Simulation summary

Sc2Re3Si (P63/mmc) by r²SCAN => E_form -0.5 eV atom⁻¹
(100) yttrium orthoaluminate surface (Pnma) by r²SCAN => surface energy σ 1.7 J/m2
lanthanum tin carbide (La3SnC) (Pnma) by r²SCAN => E_form -0.6 eV atom⁻¹
AlTeF7 (C2/m) by evGW0 from r2SCAN => minimum direct band gap (evGW0) 10.30 eV
Fe-Au-Al compound Fe7Au2Al (Pmma), (001) facet, slab: large by r²SCAN => F adsorption energy (r2SCAN) 0.55 eV
calcium bismuth oxide (Ca5Bi2O2) (Imma) by r²SCAN => density ρ 4.82 g/cc, E_hull (compound itself excluded from the hull) 70 meV per atom, E_coh per atom 4.29 eV atom⁻¹
Cs16Ag8Bi7AuCl48 (I4/mmm), (110) surface by r²SCAN => surface energy σ 0.2 J/m2
scandium nickel zinc antimonide (Sc2Ni3ZnSb3) (Imm2) by r2SCAN+rVV10 => average formation energy E_f for a vacancy set 1.85 eV
SrO3 (Aea2), (001) surface by r²SCAN (remark: may be polar) => surface energy σ 1.0 J/m2
barium lanthanum selenide (BaLaSe2) (R-3m) by r²SCAN => magnetization M 0.0 μB/atom
(001) Ni2Pt9CuZn3Al surface (P4/mmm) by r²SCAN => surface energy σ 1.8 J/m2
Rb2Li2HfTe4 (C222), (010) surface by r2SCAN+rVV10 => surface energy σ 0.3 J/m2
LiMg3Mn3Ti7N14 (P1) by r²SCAN => density ρ 4.73 g/cc, E_hull (compound itself excluded from the hull) 53 meV per atom, E_coh per atom 5.53 eV atom⁻¹, D(EF) 0.06 per eV per atom
Rb3Nb8O12 (I4/mmm) by r²SCAN => K0 102 GPa
bismuth tantalum oxide (BiTa3O9) (P21/m) by r2SCANh => calculated energy gap 4.2 eV
(10-10) Mg38TeSe31S6 surface (P-6) by r²SCAN => surface energy σ 0.6 J/m2